First-principles data

Q: What does r²SCAN give for an In atom (bonded to 5 O at 2.05 to 2.51 Å) in amorphous InGaZnO4 with a low mass density of 4.75 g cm⁻³ (quenched sample no. 1, free of defects) (remark: such values missed their lab check, which had only other elements; a learned potential made the glass; the sign means little, as η is near 1)?
A: The nuclear quadrupole interaction constant C_Q(¹¹⁵In) is -137 MHz and the quadrupolar asymmetry is 0.97.

Q: What does LAK on r²SCAN geometries give for an In atom (bonded to 5 O; 3.66 Å from the defect) at an O vacancy (charge +2; the missing O was bonded to 2 In and 2 Zn; nearest metals In at 2.5 Å, Zn at 2.6 Å, Zn at 2.6 Å, Zn at 2.6 Å and In at 2.7 Å) in amorphous In-Ga-Zn oxide (In:Ga:Zn = 5:1:6) (remark: such values missed their lab check, which had only other elements; a learned potential made the glass)?
A: The nuclear quadrupole interaction constant C_Q(¹¹⁵In) is 146 MHz.

Q: What does r²SCAN with semicore states give for an In atom (bonded to 6 O at 2.13 to 2.24 Å) in amorphous mixed oxide of indium, gallium and zinc in the atomic proportions 4:1:1 (quenched sample no. 3, free of defects) (remark: such values missed their lab check, which had only other elements; a learned potential made the glass; the sign means little, as η is near 1)?
A: The nuclear quadrupole interaction constant C_Q(¹¹⁵In) is 70 MHz.

Q: What does r²SCAN with semicore states give for an In atom (bonded to 7 O at 2.08 to 2.60 Å) in amorphous mixed oxide of indium, gallium and zinc in the atomic proportions 1:2:1 (quenched sample no. 2, free of defects) (remark: such values missed their lab check, which had only other elements; a learned potential made the glass)?
A: The nuclear quadrupole interaction constant C_Q(¹¹⁵In) is 190 MHz.

Q: What does HSE06 on r²SCAN geometries give for an In atom (bonded to 6 O; 3.91 Å from the defect) at interstitial H (charge -1; as H on metal; nearest metals Zn at 1.6 Å, Zn at 1.9 Å, Zn at 2.6 Å, Ga at 2.8 Å and Zn at 3.2 Å) in amorphous mixed oxide of indium, gallium and zinc in the atomic proportions 1:1:2 (remark: such values missed their lab check, which had only other elements; a learned potential made the glass; usually not the lowest form at this charge)?
A: The nuclear quadrupole interaction constant C_Q(¹¹⁵In) is -312 MHz.

Q: What does r²SCAN give for an In atom (bonded to 6 O at 2.10 to 2.51 Å) in amorphous mixed oxide of indium, gallium and zinc in the atomic proportions 3:1:1 (quenched sample no. 2, free of defects) (remark: such values missed their lab check, which had only other elements; a learned potential made the glass)?
A: The nuclear quadrupole interaction constant C_Q(¹¹⁵In) is -233 MHz and the quadrupolar asymmetry is 0.57.

Q: What does LAK on r²SCAN geometries give for an In atom (bonded to 4 O; to 5 O without the defect; 2.19 Å from the defect) at an O vacancy (charge +2; the missing O was bonded to 4 In; nearest metals In at 2.2 Å, In at 2.3 Å, In at 2.3 Å, In at 2.7 Å and In at 3.6 Å) in In2O3 in the amorphous state (remark: such values missed their lab check, which had only other elements; a learned potential made the glass; includes a lasting rearrangement of the glass; the sign means little, as η is near 1)?
A: The nuclear quadrupole interaction constant C_Q(¹¹⁵In) is -190 MHz.

Q: What does r²SCAN give for an In atom (with a share of the trapped electrons; neighbours O at 2.10, 2.16, 2.22 and 2.31 Å; nearest metal In at 2.82 Å; 5.3 Å from the defect) at interstitial H (charge -1; as a hydroxyl; nearest metals In at 2.6 Å, In at 2.7 Å, In at 2.9 Å, In at 2.9 Å and Ga at 3.2 Å) in amorphous mixed oxide of indium, gallium and zinc in the atomic proportions 3:2:1 (remark: such values missed their lab check, which had only other elements; a learned potential made the glass; it may ionize in a larger cell; metals trap two of the electrons, and in HSE06 such forms are almost never as stable as charge +1)?
A: The nuclear quadrupole interaction constant C_Q(¹¹⁵In) is 379 MHz and the quadrupolar asymmetry is 0.61.

Q: What does r²SCAN give for an In atom (bonded to 5 O; to 6 O without the defect; 2.71 Å from the defect) at an O vacancy holding one H (charge -1; as H on metal; the missing O was bonded to 3 In; nearest metals In at 1.9 Å, In at 2.0 Å, In at 2.4 Å, In at 2.7 Å and Zn at 4.0 Å) in amorphous InZnO_x (In/Zn = 5/1) (remark: such values missed their lab check, which had only other elements; a learned potential made the glass; the structure isn't a minimum in HSE06; it may ionize in a larger cell; metals trap two of the electrons, and in HSE06 such forms are almost never as stable as charge +1)?
A: The nuclear quadrupole interaction constant C_Q(¹¹⁵In) is 233 MHz and the quadrupolar asymmetry is 0.48.

Q: What does LAK on r²SCAN geometries give for an In atom (bonded to 6 O at 2.10 to 2.34 Å) in amorphous In-Ga-Zn oxide (In:Ga:Zn = 1:4:1) (defect-free, quenched sample 1) (remark: such values missed their lab check, which had only other elements; a learned potential made the glass)?
A: The nuclear quadrupole interaction constant C_Q(¹¹⁵In) is -196 MHz.

Task: estimate the HSE06 on r²SCAN geometries result for an In atom (bonded to 6 O at 2.18 to 2.30 Å) in amorphous mixed oxide of indium, gallium and zinc in the atomic proportions 10:1:1 (quenched sample no. 4, free of defects) (remark: such values missed their lab check, which had only other elements; a learned potential made the glass).
Answer: nuclear quadrupole interaction constant C_Q(¹¹⁵In) 200 MHz

Q: What does r²SCAN with semicore states give for an In atom (bonded to 5 O at 2.06 to 2.25 Å) in amorphous mixed oxide of indium, gallium and zinc in the atomic proportions 3:1:2 (quenched sample no. 5, free of defects) (remark: such values missed their lab check, which had only other elements; a learned potential made the glass; the sign means little, as η is near 1)?
A: The nuclear quadrupole interaction constant C_Q(¹¹⁵In) is 287 MHz.

Task: estimate the LAK on r²SCAN geometries result for an In atom (bonded to 5 O; 3.47 Å from the defect) at an O vacancy (charge 0; the missing O was bonded to 3 Ga; nearest metals Ga at 1.5 Å, Ga at 1.7 Å, Ga at 2.5 Å, In at 3.0 Å and Ga at 3.3 Å) in amorphous InGaO_x (In/Ga = 1/1) (remark: such values missed their lab check, which had only other elements; a learned potential made the glass).
Answer: nuclear quadrupole interaction constant C_Q(¹¹⁵In) -200 MHz

Q: What does r²SCAN give for an In atom (bonded to 6 O; 3.01 Å from the defect) at interstitial H (charge -1; as H on metal; nearest metals Ga at 1.7 Å, Zn at 1.7 Å, In at 3.0 Å, Ga at 3.0 Å and In at 3.2 Å) in amorphous In-Ga-Zn oxide (In:Ga:Zn = 2:2:1) (remark: such values missed their lab check, which had only other elements; a learned potential made the glass; usually not the lowest form at this charge; includes a lasting rearrangement of the glass)?
A: The nuclear quadrupole interaction constant C_Q(¹¹⁵In) is -211 MHz and the quadrupolar asymmetry is 0.40.

Q: What does HSE06 on r²SCAN geometries give for an In atom (bonded to 6 O; 3.46 Å from the defect) at interstitial H (charge -1; as a hydroxyl; nearest metals Zn at 2.4 Å, Ga at 2.9 Å, In at 2.9 Å, In at 2.9 Å and In at 3.0 Å) in amorphous mixed oxide of indium, gallium and zinc in the atomic proportions 2:1:1 (remark: such values missed their lab check, which had only other elements; a learned potential made the glass; it may ionize in a larger cell; metals trap two of the electrons, and in HSE06 such forms are almost never as stable as charge +1)?
A: The nuclear quadrupole interaction constant C_Q(¹¹⁵In) is 116 MHz.

Q: What does HSE06 on r²SCAN geometries give for an In atom (bonded to 5 O; 3.35 Å from the defect) at an O vacancy holding one H (charge -1; as H on metal; the missing O was bonded to 3 In and 1 Zn; nearest metals In at 1.7 Å, Zn at 2.1 Å, In at 2.5 Å, In at 2.6 Å and In at 3.4 Å) in amorphous mixed oxide of indium, gallium and zinc in the atomic proportions 5:1:3 (remark: such values missed their lab check, which had only other elements; a learned potential made the glass; it may ionize in a larger cell; metals trap two of the electrons, and in HSE06 such forms are almost never as stable as charge +1)?
A: The nuclear quadrupole interaction constant C_Q(¹¹⁵In) is -136 MHz.